Computed values

Q: What does RPBE on rescaled rev-vdW-DF2 geometries give for a single hafnium atom substituted into the ruthenium lattice 0.7 Å beneath the (10-10) face (remark: the same calculation in rev-vdW-DF2 missed its lab check on pure metals)?
A: The substitution energy (Hf taken from solid Hf, Ru returned to solid Ru) is -1.46 eV and the segregation energy (from the like site 4.6 Å deep, negative if this site is favored) is -0.80 eV.

Q: What does r²SCAN ΔSCF on r²SCAN+rVV10 geometries give for a surface Ti atom (bonded to 5 N, and to O of the adsorbate; 0.1 Å below the adsorbate-free surface's top heavy atom) beside intact adsorbed SiMe3(OEt) on bare TiN (100) substrate (adsorption density 0.86 nm⁻²) (remark: its lab check passed, but had no case like this)?
A: The core-level Ti 2p3/2 binding-energy shift (relative to the substrate's own line) is 0.19 eV, the initial-state part of the Ti 2p3/2 shift (relative to the substrate's own line) is 0.31 eV and the final-state (screening) part of the Ti 2p3/2 shift (relative to the substrate's own line) is -0.12 eV.

Q: What does transition-state theory on r²SCAN+rVV10 give for the reaction O-Hf(NEtMe)3* + MeOH → O-Hf(NEtMe)2(OMe)* + HNEtMe (co-reactant's ligand exchange; following O-H* + Hf(NEtMe)4 → O-Hf(NEtMe)3* + HNEtMe; the grafted Hf is bonded to one O and one OH of the surface) on α-cristobalite SiO2(101) with 4.9 single silanols per nm² (1.63 nm² cell) (remark: this method missed its lab check on barriers; a barrierless path may exist; the products lie above the transition state)?
A: The log10 of the rate constant of crossing the barrier in s⁻¹ (from the adsorbed state, 100 °C) is 11.2, the log10 of the rate constant of crossing the barrier in s⁻¹ (from the adsorbed state, 200 °C) is 11.6, the log10 of the rate constant of crossing the barrier in s⁻¹ (from the adsorbed state, 300 °C) is 11.8 and the log10 of the rate constant of crossing the barrier in s⁻¹ (from the adsorbed state, 400 °C) is 12.0.

Task: estimate the optB88-vdW//rev-vdW-DF2 result for scission of surface-bound CCHCH2CCCHCHC into surface-bound CHCHCCCH2CHC and a carbon adatom on Ir(111) (remark: the same calculation in rev-vdW-DF2 missed its lab check).
Answer: activation barrier from the adsorbed reactant 1.75 eV

Q: What does r²SCAN + T-matrix and Boltzmann transport give for Al on C's site in 4H-SiC (P63mc) (4H polytype, hexagonal (h) C site, charge +1, 2 unpaired electrons, no free-carrier scattering, averaged over directions) (remark: this method missed its lab check on dopants that give free carriers; the defect's scattering is probably a little low; leaves out scattering by the defect's spin or reorientation)?
A: The lattice thermal conductivity at 300 K (1e17 defects/cm³) is 426 W/(m K), the lattice thermal conductivity at 300 K (1e18 defects/cm³) is 405 W/(m K), the lattice thermal conductivity at 300 K (1e19 defects/cm³) is 309 W/(m K) and the lattice thermal conductivity at 300 K (1e20 defects/cm³) is 159 W/(m K).

Q: What does HSE06 hybrid DFT give for interstitial hydrogen near the interface between Si3N4 and Si(001) (d = 8.5 Å into Si from interface 1, 2-fold Si coordination for q = +1, 1-fold for q = -1) (remark: one site in one model; a metastable level; this method missed its lab check)?
A: The transition level above valence band of Si (+1/0) is 0.96 eV, the transition level below conduction band of Si (+1/0) is 0.16 eV, the transition level above valence band of amorphous Si3N4 (+1/0) is 2.53 eV, the transition level below conduction band of amorphous Si3N4 (+1/0) is 1.91 eV, the transition level above valence band of Si (0/-1) is 0.75 eV and the transition level below conduction band of Si (0/-1) is 0.37 eV.

Task: estimate the r2SCAN meta-GGA result for an O vacancy holding one H in amorphous InGaZnO4 of low density (5.24 g/cm³) (charge 0, with H bonded to Zn at 1.64 Å, Zn at 1.78 Å, and 2.50 Å from the nearest O) (remark: a learned potential made the glass).
Answer: Bader charge of H -0.44 e

Task: estimate the r2SCAN meta-GGA result for an O vacancy near the interface of SiO2 on Si3N4 (2.6 Å into the amorphous SiO2 from interface 2, at a site bonded to 2 Si) (remark: one site in one model; not converged with the cell's size; the same calculation in HSE06 missed its lab check).
Answer: effective correlation energy U (charge +1) -0.90 eV